0.25 ML O(hcp)/Ru(0001)-(2×2), Si atom (in Cl4Si2; bonded to 2 Cl and Si, and to O of the surface) of reacted Si2Cl6 (split into Cl4Si2 (on O and Ru) and 2 × Cl (on Ru)), coverage 0.99 per nm²; RPBE ΔSCF on r2SCAN+rVV10 geometries (remark: not checked against measurements; other products may be lower); core-level Si 2p3/2 binding-energy shift (relative to Si bonded to 3 Cl and Si in gaseous Si2Cl6, after adding the adsorbate-free surface's work function) -2.62 eV
α-cristobalite SiO<sub>2</sub>(101) surface with 4.9 single silanol groups per nm², Si atom (in Cl4HOSi2; bonded to O, Cl and Si, and to O of the surface) of the adsorbed product of the step O-Si(SiCl3)Cl2* + H2O → O-Si(SiCl3)Cl(OH)* + HCl (earlier: Si2Cl6 binds at O-H and loses Cl as HCl; SiCl3 = trichlorosilyl), coverage 0.61 per nm²; r2SCAN ΔSCF on r2SCAN+rVV10 geometries (remark: not checked against measurements; the product may have lower forms); core-level Si 2p3/2 binding-energy shift (relative to Si bonded to 3 Cl and Si in gaseous Si2Cl6) -0.86 eV; initial-state part of the Si 2p3/2 shift (relative to Si bonded to 3 Cl and Si in gaseous Si2Cl6) -0.60 eV; final-state (screening) part of the Si 2p3/2 shift (relative to Si bonded to 3 Cl and Si in gaseous Si2Cl6) -0.26 eV
bare α-Al<sub>2</sub>O<sub>3</sub> (0001) substrate, Si atom (bonded to 3 O of the surface) of reacted SiF2 (split into Si (on O) and 2 × F (on Al)), coverage 0.73 per nm²; HSE06 ΔSCF on r2SCAN+rVV10 geometries (remark: not checked against measurements; other products may be lower); core-level Si 2p3/2 binding-energy shift (relative to Si bonded to 2 F in gaseous SiF2) -3.78 eV
bare Ir(111) surface, Si atom (in H3NSi3; bonded to H and N, and to 3 Ir of the surface) of reacted trisilylamine (split into H3NSi3 (on Ir) and 6 × H (on Ir)), coverage 0.98 per nm²; RPBE ΔSCF on r2SCAN+rVV10 geometries (remark: not checked against measurements; other products may be lower); core-level Si 2p3/2 binding-energy shift (relative to Si bonded to 3 H and N in gaseous SiH3(NSi2H6), after adding the adsorbate-free surface's work function) -1.54 eV
amorphous InGaZnO<sub>4</sub> bearing 6.9 OH groups per square nanometer, Si atom (bonded to 3 Cl and Si) of intact adsorbed Si2Cl6, coverage 0.86 per nm²; PBEsol ΔSCF on r2SCAN+rVV10 geometries (remark: not checked against measurements; one small patch, and a learned potential made the glass; the surface is metastable, as it has a lower form; at best metastable, as a reacted form is lower; a bond of the surface opens); core-level Si 2p3/2 binding-energy shift (relative to Si bonded to 3 Cl and Si in gaseous Si2Cl6) -2.07 eV
β-Si3N4(0001) with 6.0 NH2 and 6.0 NH per nm², Si atom (bonded to 2 H and 2 I, and to N of the surface) of intact adsorbed SiH2I2, coverage 0.67 per nm²; PBEsol ΔSCF on r2SCAN+rVV10 geometries (remark: not checked against measurements); core-level Si 2p3/2 binding-energy shift (relative to Si bonded to 2 H and 2 I in gaseous SiH2I2) -2.85 eV
hydrogen-passivated Si(100)-2×1 surface with a single H on every dimer atom, Si atom (in C4H12NSi; bonded to 2 H and N, and to Si of the surface) of the adsorbed product of the step Si-H* + SiH2(NEt2)2 → Si-SiH2(NEt2)* + HNEt2, coverage 0.85 per nm²; HSE06 ΔSCF on r2SCAN+rVV10 geometries (remark: not checked against measurements; the product may have lower forms); core-level Si 2p3/2 binding-energy shift (relative to Si bonded to 2 H and 2 N in gaseous SiH2(NEt2)2) -1.22 eV
OH-terminated m-HfO<sub>2</sub>(-111) (terminal OH: 2.3 nm⁻², bridging OH: 2.3 nm⁻²), Si atom (bonded to 2 H and Si, and to O of the surface) of intact adsorbed Si2H6, coverage 0.76 per nm²; PBEsol ΔSCF on r2SCAN+rVV10 geometries (remark: not checked against measurements); core-level Si 2p3/2 binding-energy shift (relative to Si bonded to 3 H and Si in gaseous Si2H6) -0.95 eV
bare NiSi(010), in the setting Pnma, whose b is the shortest axis, Si atom (bonded to 3 H and Cl, and to Si of the surface) of intact adsorbed SiH3Cl, coverage 0.89 per nm²; PBEsol ΔSCF on r2SCAN+rVV10 geometries (remark: not checked against measurements; the thin slab distorts; the surface is metastable, as it has a lower form; partly dissociated, with a bond stretched by over 18%; at best metastable, as a reacted form is lower); core-level Si 2p3/2 binding-energy shift (relative to Si bonded to 3 H and Cl in gaseous SiH3Cl, after adding the adsorbate-free surface's work function) -3.09 eV
bare Rh(111), Si atom (in ClSi; bonded to Cl, and to 3 Rh of the surface) of reacted SiH3Cl (split into ClSi (on Rh) and 3 × H (on Rh)), coverage 1.01 per nm²; r2SCAN ΔSCF on r2SCAN+rVV10 geometries (remark: not checked against measurements; other products may be lower); core-level Si 2p3/2 binding-energy shift (relative to Si bonded to 3 H and Cl in gaseous SiH3Cl, after adding the adsorbate-free surface's work function) -3.22 eV; initial-state part of the Si 2p3/2 shift (relative to Si bonded to 3 H and Cl in gaseous SiH3Cl, after adding the adsorbate-free surface's work function) 0.63 eV; final-state (screening) part of the Si 2p3/2 shift (relative to Si bonded to 3 H and Cl in gaseous SiH3Cl, after adding the adsorbate-free surface's work function) -3.85 eV